PBE+D3(BJ) predicts that MgS (space group #186) (biaxial ε_∥ = -2%, (0001) plane) has a strain energy of 5.982 meV/atom and a mean in-plane stress σ_∥ (positive = tensile) of -2.151 GPa. SevenNet-0 (machine-learned potential) predicts that FePtNi₂ (space group #25) (biaxial ε_∥ = -3%, (001) plane) has a strain energy of 12.83 meV/atom and a mean in-plane stress σ_∥ (positive = tensile) of -5.654 GPa. MACE-MPA-0 (machine-learned potential) gives a 2D form of SnSSe (strained +4.8% along both in-plane axes) a strain energy of 41.28 meV/atom and an average in-plane stress (tensile positive) of 2.935 N/m. MACE-MPA-0+D3(BJ) (machine-learned potential) gives InAl5Sb6 (space group P31m) (+1.2% biaxial strain in the (10-10) plane) a strain energy of 2.477 meV/atom and a mean in-plane stress σ_∥ (positive = tensile) of 1.101 GPa. SevenNet-0 (machine-learned potential) predicts that Ti₂TaVSi₄ (space group #25) (biaxial ε_∥ = +0.5%, (001) plane) (remark: doubtful: it relaxed to a cell whose proportions differ from the given one's by over 8%) has a strain energy of 0.463 meV/atom and a mean in-plane stress σ_∥ (positive = tensile) of 0.878 GPa. CHGNet 0.3.0+D3(BJ) (machine-learned potential) predicts that Pb₂ZrSnO₆ (space group #160) (-0.75% [0001] uniaxial strain) has a strain energy of 0.238 meV/atom and a uniaxial stress (+ tensile, − compressive) of -0.719 GPa. DFT (PBE) predicts that ordered SnS₀.₂Te₀.₈ (space group #139) (-0.75% [001] uniaxial strain) has a strain energy of 0.611 meV/atom and a uniaxial stress (+ tensile, − compressive) of -0.834 GPa. DFT (PBE) predicts that ordered Ge₂.₅Si₀.₅N₄ (space group #166) (biaxial ε_∥ = +3%, (0001) plane) (remark: doubtful) has a strain energy of 28.71 meV/atom. PET-OMat-S (machine-learned potential) gives MoSiC₂ (space group #186) (biaxial ε_∥ = +2%, (10-10) plane) a strain energy of 10.59 meV/atom and a mean in-plane stress σ_∥ (positive = tensile) of 7.409 GPa. MACE-MPA-0 (machine-learned potential) gives ordered Ga₀.₅AlIn₀.₅O₃ (space group #8) (biaxial ε_∥ = +2%, (001) plane) a strain energy of 6.337 meV/atom and a mean in-plane stress σ_∥ (positive = tensile) of 4.692 GPa. PET-OMat-S (machine-learned potential) gives FeCo2Ni (space group P4/mmm) (+1% biaxial strain in the (100) plane) a strain energy of 1.297 meV/atom and a mean in-plane stress σ_∥ (positive = tensile) of 1.763 GPa. MACE-MPA-0 (machine-learned potential) gives BaHfNi₄Al₆ (space group #191) (-2% [1-100] uniaxial strain) a strain energy of 2.319 meV/atom and a uniaxial stress (+ tensile, − compressive) of -2.496 GPa. DFT (PBE) gives GeSiN₂O (space group #4) (biaxial ε_∥ = +2.4%, (001) plane) a strain energy of 11.33 meV/atom and a mean in-plane stress σ_∥ (positive = tensile) of 5.667 GPa. SevenNet-l3i5+D3(BJ) (machine-learned potential) gives LuScTaNbO₈ (space group #3) (biaxial ε_∥ = +4.5%, (010) plane) a strain energy of 44.22 meV/atom and a mean in-plane stress σ_∥ (positive = tensile) of 12.61 GPa. SevenNet-0+D3(BJ) (machine-learned potential) gives ScGaAlInO6 (space group R3) (-1.5% uniaxial strain along [0001]) a strain energy of 1.475 meV/atom and a uniaxial stress (+ tensile, − compressive) of -2.957 GPa. MEAM (force field) predicts that LiMg (space group #187) (+1.5% (10-10) biaxial strain, out-of-plane dimension fixed) has a strain energy of 1.224 meV/atom and a mean in-plane stress σ_∥ (positive = tensile) of 0.613 GPa. DFT-LDA predicts that Pb₃SnSTe₃ (space group #123) (biaxial ε_∥ = +1%, (001) plane) has a strain energy of 2.733 meV/atom and a mean in-plane stress σ_∥ (positive = tensile) of 1.419 GPa. rVV10 gives PbZnO₂ (space group #99) (-1.2% [110] uniaxial strain) (remark: doubtful: it includes the strain energy of another functional's geometry) a strain energy of 3.401 meV/atom. SevenNet-l3i5+D3(BJ) (machine-learned potential) predicts that BiSbSeTe₂ (space group #1) (+2.25% [100]/[001] shear strain) has a strain energy of 1.386 meV/atom and a shearing stress of 0.640 GPa. GFN1-xTB (tight binding) predicts that SnSi₆Ge₇ (space group #146) (biaxial ε_∥ = +0.8%, (0001) plane) has a strain energy of 1.399 meV/atom and a mean in-plane stress σ_∥ (positive = tensile) of 1.173 GPa. DFT (PBEsol) predicts that cubic CsPbBr₃ (space group #221) (biaxial ε_∥ = +3%, (111) plane) has a strain energy of 4.282 meV/atom and a mean in-plane stress σ_∥ (positive = tensile) of 0.594 GPa. DFT (r2SCAN) predicts that Mg₂TiSiO₆ (space group #146) (+1% [0001] uniaxial strain) (remark: doubtful: it includes the strain energy of another functional's geometry) has a strain energy of 2.833 meV/atom. PET-OMat-S+D3(BJ) (machine-learned potential) predicts that Ba₂TiSnO₆ (space group #123) (biaxial ε_∥ = -1%, (100) plane) has a strain energy of 2.778 meV/atom and a mean in-plane stress σ_∥ (positive = tensile) of -3.339 GPa. PET-MAD-S 1.6 (machine-learned potential) gives Sr₃ZrHf₂O₉ (space group #123) (+3% (001) biaxial strain, out-of-plane dimension fixed) a strain energy of 30.38 meV/atom and a mean in-plane stress σ_∥ (positive = tensile) of 10.79 GPa.